Simulation summary

With r2SCAN+rVV10, we obtain for the reaction Nb-O + H2 → Nb-H + H-O of one molecule with one Nb-O bond in Nb₂O₅ with an amorphous structure (at one 1.86 Å bond picked as typical, with the attacked Nb bonded to 6 O, and the leaving O to 2 Nb at an angle of 145° to the bond, in the product) (remark: a learned potential made the glass; other bonds change too; reducing the cations instead may be far more favourable; the attacked bond doesn't fully break) a distance from the attacked Nb to the leaving O of 2.19 Å, a distance from the attacked Nb to the molecule's attacking H of 1.85 Å, a distance from the molecule's attacking H to the transferred H of 2.26 Å and a distance from the leaving O to the transferred H of 0.99 Å.
With r2SCAN+rVV10//rev-vdW-DF2, we obtain for the reaction MoF6* → MoF5* + F* on Si-terminated tetragonal MoSi2(112) precovered with 6.5 Cl per nm² (1.24 nm² cell) (remark: the same calculation in rev-vdW-DF2 missed its lab check on clean surfaces' barriers; the surface itself rearranges; the layer rearranges into a higher form than its reference, and a lower one may exist; may include a further rebuilding of the surface; any barrier to entering the layer is left out) an energy of the transition state relative to the gas-phase reactant of -1.25 eV.
With PBEsol on r2SCAN geometries, we obtain for a primary knock-on nitrogen atom in hexagonal GaN (gallium nitride) (space group P6₃mc) (wurtzite structure, bonded to 4 Ga, 192-atom cell at 0 K, kicked along [-1 0.57 0.43 0.55], 33° from pointing at a bonded neighbour, on a line that passes 1.1 Å from the Ga atom 1.6 Å ahead, one trajectory after a recoil of 17.2 eV) (remark: not checked against measurements) a potential energy over the perfect crystal's (at the trajectory's highest frame) of 12.86 eV.
With HSE, we obtain for an O vacancy with added H near the interface of HfO2 on Ge(001) (0.4 Å into the amorphous HfO2 from interface 1, the upper (001) face of Ge against HfO2) (remark: one site in one model; one charge is only metastable; the passivant doesn't stay bonded at the defect; includes a wider rearrangement of the stack; this method missed its lab check) a transition level above valence band of Ge (+2/+1) of -0.08 eV, a transition level above valence band of Ge (+1/0) of 1.58 eV and a transition level above valence band of Ge (+1/-1) of 0.81 eV.
Calculations on substitutional S neighboring a native C interstitial in diamond (carbon) (charge +1, spin 1/2, about C1 symmetry, nucleus: C with 3 C at 1.43 to 1.53 Å and 1 S at 1.65 Å, 2.19 Å from the atom with the most spin) with DD-PBE0 on HSE06 geometries yield an isotropic ¹³C hyperfine coupling a of 55.5 MHz, an axial ¹³C hyperfine coupling b (A∥ = a + 2b) of 4.83 MHz and a net spin on the atom (in its Voronoi cell) of 0.038 electrons.
With PBEsol + harmonic transition-state theory on rescaled r2SCAN geometries and vibrations, we obtain for interstitial H (Hᵢ) diffusion in hexagonal Ti₃SiC₂ (titanium silicon carbide) (space group P6₃/mmc) (no tunneling, in the fastest direction, within the (001) plane, under 1 bar of H2, as if the solution stayed dilute and no compound formed) (remark: not checked against measurements) a log10 of the permeability in atoms/(m s) (100 °C) of 11.7, a log10 of the permeability in atoms/(m s) (400 °C) of 14.9 and a log10 of the permeability in atoms/(m s) (800 °C) of 16.5.
Calculations on a Zn atom (bonded to 4 O at 1.94 to 2.05 Å) in amorphous Ga-Zn-O with Ga:Zn = 1:2 (defect-free, quenched sample 6) with HSE06 on r2SCAN geometries (remark: such values missed their lab check; a learned potential made the glass) yield a quadrupole coupling C_Q of ⁶⁷Zn of 20.5 MHz.
With r2SCAN+rVV10 on rev-vdW-DF2 geometries, we obtain for an ordered monolayer of the phosphonic acid C18H39O3P (R-PO(OH)2 → RPO3H* + H*, R = octadecyl, H* on a surface anion) on bare rutile GeO₂(110) (4.2 molecules per nm², 3 per cell) (remark: this kind of calculation missed its lab check; sensitive to the slab's thickness; such changes were mostly too negative; not every molecule is bonded to the surface; protons moved, so the layer isn't quite the equation's product) a change in work function on coating (the step in the vacuum level, with no band bending) of -2.76 eV.
With HSE, we obtain for substitutional W in Ge (germanium) (at the measured lattice, charge -1, spin 1/2, about D2d symmetry, nucleus: Ge with 4 Ge at 2.44 to 2.46 Å, 4.01 Å from the atom with the most spin, mean of 8 alike) a net spin on the atom (in its Voronoi cell) of 0.002 electrons and a net p spin on the atom (in its PAW sphere) of 0.001 electrons.
Calculations on Cl trapped at a vacancy of Ta in TaN (space group P-6m2) (Cl next to 6 N and 7 Ta, including the vacancy's formation, Cl taken from HCl with release of H2, removed Ta referred to the pure element) with r2SCAN+rVV10 on rescaled r2SCAN geometries (remark: not checked against measurements) yield a solution energy (without zero-point energy) of 7.97 eV and a solution energy (with zero-point energy from r2SCAN) of 7.97 eV.
Calculations on silicon ad-atom on a free-standing InSe sheet one layer thick with HSE (remark: the same atoms are lower as another defect; such sites, shapes and spins missed their lab check) yield a height of the Si atom above the sheet's outer atomic plane (charge +1) of 1.61 Å, a Bader charge of the Si atom (charge +1) of 0.60 e, a net spin moment (charge 0) of 0.0 μB, a distance from the Si atom to its nearest neighbour, Se (charge 0) of 2.34 Å, a Bader charge of the Si atom (charge 0) of 0.59 e and a net spin moment (charge -1) of 1 μB.
Calculations on a Ga substitutional on Sn in tetragonal rutile tin dioxide (net spin 1 μB at charge 0 and 0 μB at charge -1) with DD-r2SCAN + one-dimensional multiphonon theory with HSE06 coupling (remark: the carrier changes its orbital on the way; other routes probably dominate; such values missed their lab check badly, and real capture can be far faster) yield a direct multiphonon capture cross-section at 300 K (electron capture at charge 0) of 5.7e-23 cm².
Calculations on an O atom (bonded to 2 In and 1 Ga; 3.53 Å from the defect) at an O vacancy (charge +2; the missing O was bonded to 1 In and 2 Ga; nearest metals Ga at 2.4 Å, In at 2.5 Å, Ga at 2.5 Å, In at 3.1 Å and Ga at 3.6 Å) in amorphous In-Ga-O with In:Ga = 1:2 with r²SCAN (remark: not checked against measurements; a learned potential made the glass; includes a lasting rearrangement of the glass; without the cell's charged background, about 0.2 eV higher per unit of positive charge; with the core hole its sign may differ) yield an initial-state O 1s binding-energy shift (relative to its element's mean in the defect-free film) of 0.14 eV and an initial-state O 1s binding-energy shift (relative to the same atom without the defect) of 0.24 eV.
With r2SCAN+rVV10, we obtain for a free-standing TiO₂(101) thin film (rutile, P42/mnm, 6 cation layers) (2×1 cell, with 1 × (3 O replaced by 2 N) on each face per 50 Å² cell) (remark: not checked against measurements; the k-mesh can miss a band edge) an electron affinity (from the bulk band edge, mean of both faces) of 5.20 eV.
With DD-PBE0 on HSE06 geometries, we obtain for a Mg substitutional on Al neighboring a Zr substitutional on Al in AlN (aluminum nitride) (charge -1, spin 1/2, about Cs symmetry, nucleus: Al with 4 N at 1.84 to 1.90 Å, 3.25 Å from the atom with the most spin, mean of 2 alike) (remark: the isotropic part lacks core polarization) an isotropic ²⁷Al hyperfine coupling a of 14.5 MHz and an axial ²⁷Al hyperfine coupling b (A∥ = a + 2b) of 1.19 MHz.
Calculations on an O atom (bonded to 3 In; 3.62 Å from the defect) at an O vacancy holding one H (charge -1; as H on metal; the missing O was bonded to 3 In and 1 Zn; nearest metals In at 1.7 Å, Zn at 1.7 Å, In at 2.1 Å, In at 2.5 Å and Ga at 3.6 Å) in glassy InGaZnO₄ with r²SCAN (remark: such values missed their lab check; a learned potential made the glass; it may ionize in a larger cell; metals trap two of the electrons, and in HSE06 such forms are almost never as stable as charge +1) yield a quadrupole coupling C_Q of ¹⁷O of 4.91 MHz and a field-gradient asymmetry η of 0.37.
With PBEsol on HSE06 geometries, we obtain for a Ga substitutional on Zr neighboring a La substitutional on Zr in m-zirconia (charge -1, spin 1/2, about C1 symmetry, nucleus: Zr with 7 O at 2.07 to 2.22 Å, 2.18 Å from the atom with the most spin) (remark: this charge is never the stable one; the isotropic part is numerically unsure by about 3 MHz; the isotropic part lacks core polarization) an isotropic ⁹¹Zr hyperfine coupling a of 5.31 MHz.
Calculations on O vacancy near the amorphous La₂O₃/amorphous SiO₂ interface (1.6 Å into the amorphous SiO2 from interface 1) with HISS (remark: one site in one model; a metastable level in HSE06; a nearby site is lower; a lower state of another sort isn't counted; the same calculation in HSE06 missed its lab check) yield a transition level above valence band of amorphous La2O3 (+1/0) of 1.17 eV.
With B2GP-PLYP-D3(BJ)//ωB97X-D3(BJ), we obtain for the gas-phase dissociative ionization e⁻ + CrCp(NH2) → Cr(NH2) + Cp⁺ + 2 e⁻ (remark: not checked against measurements) a thermochemical threshold energy at 0 K of 11.79 eV.
With r²SCAN, we obtain for polar orthorhombic (Pca21) Hf0.75Zr0.25O2 with Ba on 3.12% of the cation sites and compensating vacancies on 1.56% of the O sites (stress-free, one quasi-random Hf23Zr8BaO63 cell, uniform polarization reversal with the polar and spacer layers swapping roles) (remark: not checked against measurements; another path to the same state is lower) a switching barrier of 70.4 meV per formula unit.
Calculations on an In atom (neighbours O at 2.09, 2.23, 2.24, 2.34 and 2.58 Å; H at 1.83 Å; nearest metal In at 3.19 Å; 1.83 Å from the defect) at an O vacancy with one H 3.3 Å away (charge -1; as H on metal; the missing O was bonded to 3 In; the metals nearest to the vacant site are In at 1.4 Å, In at 1.9 Å, In at 2.3 Å, In at 3.1 Å and In at 3.8 Å) in glassy In₂O₃ with HSE06 ΔSCF on r2SCAN geometries (remark: not checked against measurements; a learned potential made the glass; metals trap two of the electrons, and in HSE06 such forms are almost never as stable as charge +1; without the cell's charged background, about 0.2 eV higher per unit of positive charge) yield a core-level In 3d binding-energy shift (relative to its element's mean in the defect-free film) of 0.16 eV.
Calculations on [Sn(C₂H₈NO)₂(OH)₂]2+ in water (distorted seesaw, singlet, ligand bound by 2 alcohol OH, protonated at amine N ×2 and coordinated alcohol O ×2; ligand, in any protonation state: ethanolamine) with B3LYP-D4/C-PCM with no outer waters yield a shortest bond length from Sn to the ligand's alcohol OH of 2.576 Å, a longest bond length from Sn to the ligand's alcohol OH of 2.591 Å and a bond length from Sn to hydroxide of 2.109 Å.
Calculations on silicon cluster Si(SiH₃)(OH)₂-H: Si-H cleavage by aqueous F⁻ with NH₄⁺ (3 further explicit waters, etchant at 1 mol/L, its parts already together, associative path) with B3LYP-D4/C-PCM (remark: this method missed its lab check) yield a Gibbs energy rise at 25 °C (between the two points that set ωB97M-V's barrier) of 74.9 kJ/mol.
Calculations on H₃PO₄-mediated Si–O bond scission in the SiO₂ model cluster Si(OH)₃-OSi(OH)₃ in water (6 further explicit waters, etchant at 1 mol/L, associative path) with PBE0-D3(BJ)/SMD//B3LYP-D4 (remark: this method missed its lab check) yield a Gibbs energy barrier at 25 °C (largest rise from the reactants or any minimum reached first) of 66.0 kJ/mol and a log10 of the Eyring rate per bond in s⁻¹ (25 °C, 1 mol/L of etchant) of 1.2.
Calculations on orthorhombic Ca₂Pt₂Cd (space group Immm) ((100) top surface, current along [010], single crystal with fully diffuse surfaces) with r2SCAN + a Boltzmann size-effect model (remark: not checked against measurements; its bulk resistivity comes from a calculation that missed its lab check) yield a thin-film resistivity at 295 K (5 nm thick) of 20.0 μΩ cm, a thin-film resistivity at 295 K (10 nm thick) of 15.7 μΩ cm and a thin-film resistivity at 295 K (20 nm thick) of 13.2 μΩ cm.
With r²SCAN, we obtain for an O atom (bonded to 2 Ga and 1 Zn; 2.94 Å from the defect) at an O vacancy (charge 0; the missing O was bonded to 2 Ga and 1 Zn; nearest metals Ga at 1.4 Å, Ga at 1.5 Å, Zn at 2.1 Å, Zn at 3.1 Å and Ga at 3.1 Å) in amorphous Ga-Zn oxide (Ga:Zn = 2:1) (remark: not checked against measurements; a learned potential made the glass; with the core hole its sign may differ) an initial-state O 1s binding-energy shift (relative to its element's mean in the defect-free film) of -0.30 eV and an initial-state O 1s binding-energy shift (relative to the same atom without the defect) of 0.05 eV.
With HSE06 on r2SCAN geometries, we obtain for an O atom (bonded to 2 In and 2 Ga; 2.80 Å from the defect) at an O vacancy holding one H (charge +1; as H on metal; the missing O was bonded to 2 In and 1 Ga; nearest metals Ga at 1.9 Å, In at 2.3 Å, In at 2.6 Å, In at 3.2 Å and In at 3.4 Å) in amorphous In-Ga-O with In:Ga = 2:1 (remark: such values missed their lab check; a learned potential made the glass) a quadrupole coupling C_Q of ¹⁷O of -4.07 MHz.
With ωB97M-V/SMD//B3LYP-D4, we obtain for the intermediate in the aqueous cleavage of the Si-O bond of Si(CH2CH2CF3)(CH3)2-OSiH3 (a cluster model of a silylated oxide or low-k film) by F⁻ (3 further explicit waters, etchant at 1 mol/L, associative path; at this point: adduct) a Si-O Wiberg bond order (bond to the leaving group) of 0.48, an intrinsic atomic orbital charge on the central Si of 1.55 e, an intrinsic atomic orbital charge on the leaving O of -1.02 e and a Si-F Wiberg bond order (new bond) of 0.32.
With r2SCAN with HSE06 band edges, we obtain for a B interstitial defect in monoclinic YAl₃N₄ (space group Cm) (an ordered alloy, in the growth that favours it most, with chemical potentials relative to the elements of -0.43 eV for B) (remark: a lower state may be missing; the host itself is unstable; the chemical potentials are unsure; not checked against measurements) a formation energy with Fermi level at valence band top (charge +2) of -2.77 eV.
With LAK with a full core hole on r2SCAN geometries, we obtain for an O atom (neighbours Zn at 1.90 Å (which has 2 O), Zn at 1.96 Å (4 O), Zn at 2.03 Å (5 O), Zn at 2.08 Å (4 O); 2.83 Å from the defect) at an O vacancy (charge 0; the missing O was bonded to 1 In and 2 Zn; nearest metals Zn at 1.2 Å, In at 1.8 Å, Zn at 2.5 Å, Zn at 3.3 Å and Zn at 3.3 Å) in a-InGaZnO (In:Ga:Zn = 2:1:3) (1 eV broadening, energy scale calibrated to ZnO's measured peak) (remark: such values missed their lab check; a learned potential made the glass) an onset of the O K-edge absorption (where the cross-section reaches 0.25 Mb) of 531.94 eV, a centroid of the O K-edge absorption (over 528 to 548 eV) of 538.30 eV, a peak energy of the O K-edge absorption (1st of 2 peaks) of 534.6 eV and a peak energy of the O K-edge absorption (2nd of 2 peaks) of 536.6 eV.
Calculations on the reaction CH2CCHCC* → CH2CCH* + C2* on Al/Cu-terminated η2-CuAl(001) (axes b < c < a) with harmonic transition-state theory on rev-vdW-DF2 (remark: this method missed its lab check on barriers; the surface itself rearranges) yield a log10 of the forward rate constant in s⁻¹ (200 °C) of -5.4, a log10 of the forward rate constant in s⁻¹ (300 °C) of -2.3, a log10 of the forward rate constant in s⁻¹ (400 °C) of 0.0 and a log10 of the backward rate constant in s⁻¹ (300 °C, per site at unit coverages) of 3.7.
Calculations on a 5-atom Fe cluster on monolayer WS2 (lowest flat-lying form) with r2SCAN+rVV10 (remark: the flat form isn't level) yield a shortest Fe-Fe distance within the cluster of 2.33 Å, a shortest distance to a surface S atom of 2.22 Å, a net Bader charge on the cluster of 1.51 e, a net Hirshfeld spin moment on the cluster of 15.9 μB and an adhesion energy against the free cluster frozen in this shape (positive if bound) of 3.51 eV.